Computed values

At the r2SCAN+rVV10 level, Rb3NdTm2Te6 (space group C2/m, No. 12) shows an energy spacing of the two uppermost valence bands of 0.00 eV.

According to r2SCAN+rVV10, Cs2K2BeAs2 (space group R-3m, No. 166) has an energy spacing of the two uppermost valence bands of 0.14 eV.

At the r2SCAN+U+rVV10 level, TiRuCl6 (space group P31m, No. 157) shows an energy spacing of the two uppermost valence bands of 0.00 eV.

According to r²SCAN, strontium hexafluorotitanate (space group R-3, No. 148) has an energy spacing of the two uppermost valence bands of 0.00 eV.

According to r²SCAN, Cs3SbBr2F6 (space group C2/m, No. 12) has an energy spacing of the two uppermost valence bands of 0.04 eV.

According to r2SCAN+rVV10, Rb2SnAsH (space group P21/m, No. 11) has an energy spacing of the two uppermost valence bands of 0.87 eV.

At the r2SCAN+rVV10 level, Rb6O2Se (space group C2/m, No. 12) shows an energy spacing of the two uppermost valence bands of 0.00 eV.

According to r2SCAN+rVV10, Zn4TeSe3 (space group P-43m) has an energy spacing of the two uppermost valence bands of 0.00 eV.

According to r2SCAN+rVV10, Ba13Sn8Si6P22 (space group I-42m) has an energy spacing of the two uppermost valence bands of 0.00 eV.

According to r²SCAN, Li3LuS3 (space group R-3, No. 148) has an energy spacing of the two uppermost valence bands of 0.09 eV.

According to r2SCAN+rVV10, Cs2Pd3S4 (space group Fmmm, No. 69) has an energy spacing of the two uppermost valence bands of 0.02 eV.

At the r²SCAN level, Cu2ZrSeS2 (space group C2/m) shows an energy spacing of the two uppermost valence bands of 0.13 eV.

According to r2SCAN+rVV10, C20H12N2O8 (space group P-1, No. 2) has an energy spacing of the two uppermost valence bands of 0.28 eV.

According to r2SCAN+rVV10, CsPbI2F (space group P4/mmm, No. 123) has an energy spacing of the two uppermost valence bands of 1.41 eV.

At the r2SCAN+rVV10 level, C13H19NO2 (space group Cc, No. 9) shows an energy spacing of the two uppermost valence bands of 0.00 eV.

At the r2SCAN+rVV10 level, Ba7Bi4O (space group C2/m, No. 12) shows an energy spacing of the two uppermost valence bands of 0.14 eV.

At the r2SCAN+rVV10 level, Na8SnSb4 (space group Fd-3m, No. 227) shows an energy spacing of the two uppermost valence bands of 0.00 eV.

According to r2SCAN+rVV10, Rb2SrZrSe4 (space group P2/m, No. 10) has an energy spacing of the two uppermost valence bands of 0.20 eV.

According to r²SCAN, La2YScO6 (space group P21/c, No. 14) has an energy spacing of the two uppermost valence bands of 0.00 eV.

At the r2SCAN+rVV10 level, K4ThSe4 (space group C2/m) shows an energy spacing of the two uppermost valence bands of 0.05 eV.

According to r2SCAN+rVV10, C13H8F2O (space group C2/c, No. 15) has an energy spacing of the two uppermost valence bands of 0.00 eV.

At the r²SCAN level, Cu7PSe6 (space group Pna21) shows an energy spacing of the two uppermost valence bands of 0.00 eV.

At the r²SCAN level, KBeP3O9 (space group P212121, No. 19) shows an energy spacing of the two uppermost valence bands of 0.00 eV.

At the r²SCAN level, Zn2(BO3)(OH) (space group P21, No. 4) shows an energy spacing of the two uppermost valence bands of 0.01 eV.

At the r²SCAN level, Sm3Sb5O12 (space group I-43m) shows an energy spacing of the two uppermost valence bands of 0.00 eV.

At the r2SCAN+rVV10 level, C13H15NO3 (space group P-1, No. 2) shows an energy spacing of the two uppermost valence bands of 0.04 eV.

According to r2SCAN+rVV10, BaSb2Te4 (space group Fdd2) has an energy spacing of the two uppermost valence bands of 0.11 eV.

At the r2SCAN+rVV10 level, Tl3OCl (space group P63/mmc, No. 194) shows an energy spacing of the two uppermost valence bands of 0.30 eV.

According to r2SCAN+rVV10, WMo2Te6 (space group P-6m2, No. 187) has an energy spacing of the two uppermost valence bands of 0.13 eV.

According to r2SCAN+rVV10, CsAlP2Se3S4 (space group C2, No. 5) has an energy spacing of the two uppermost valence bands of 0.14 eV.

At the r2SCAN+rVV10 level, HgIn2ZrBr6 (space group R3, No. 146) shows an energy spacing of the two uppermost valence bands of 0.58 eV.

According to r²SCAN, Sr11Ge4N6 (space group P4/nbm, No. 125) has an energy spacing of the two uppermost valence bands of 0.00 eV.